DFT (r2SCAN) predicts that Ru5NbTa6 (space group Immm) has a shear modulus of 92.4 GPa, an elastic modulus (E) of 248 GPa, a Poisson's ratio (μ) of 0.34, a ρ of 14.6 g/cm^3, a bulk modulus B of 256 GPa and a universal anisotropic index of 0.19.

DFT (r2SCAN) predicts that ScNbP (space group Pnma) has a shear modulus of 96.0 GPa, an elastic modulus (E) of 237 GPa, a Poisson's ratio (μ) of 0.23, a ρ of 5.47 g/cm^3, a bulk modulus B of 148 GPa and a universal anisotropic index of 0.14.

DFT (r2SCAN) predicts that PdV2Ti (space group P4_2/mmc) has a shear modulus of 73.8 GPa, an elastic modulus (E) of 189 GPa, a Poisson's ratio (μ) of 0.28, a ρ of 7.30 g/cm^3, a bulk modulus B of 146 GPa and a universal anisotropic index of 0.33.

DFT (r2SCAN) predicts that Hf6C (space group P-31m) has a shear modulus of 75.8 GPa, an elastic modulus (E) of 189 GPa, a Poisson's ratio (μ) of 0.25, a ρ of 12.7 g/cm^3, a bulk modulus B of 124 GPa and a universal anisotropic index of 0.02.

DFT (r2SCAN) gives VTiMnS4 (space group Cm) a shear modulus of 44.9 GPa, an elastic modulus (E) of 112 GPa, a Poisson's ratio (μ) of 0.25, a ρ of 3.79 g/cm^3, a bulk modulus B of 73.3 GPa and a universal anisotropic index of 0.12.

DFT (r2SCAN) predicts that Rh2CaSr7O12 (space group R32) has a shear modulus of 58.6 GPa, an elastic modulus (E) of 149 GPa, a Poisson's ratio (μ) of 0.27, a ρ of 5.49 g/cm^3, a bulk modulus B of 108 GPa and a universal anisotropic index of 0.20.

DFT (r2SCAN) predicts that AlZnCuBa (space group R3m) has a shear modulus of 22.2 GPa, an elastic modulus (E) of 57.9 GPa, a Poisson's ratio (μ) of 0.30, a ρ of 5.07 g/cm^3, a bulk modulus B of 47.9 GPa and a universal anisotropic index of 4.1.

DFT (r2SCAN) predicts that NbVWMo2 (space group P21/m) has a shear modulus of 91.0 GPa, an elastic modulus (E) of 243 GPa, a Poisson's ratio (μ) of 0.34, a ρ of 11 g/cm^3, a bulk modulus B of 246 GPa and a universal anisotropic index of 0.44.